First-principles data

## HfTi2C (Cmmm)
MS2 results
remark: doubtful: it includes the strain energy of another functional's geometry
formation energy: -0.43 eV/atom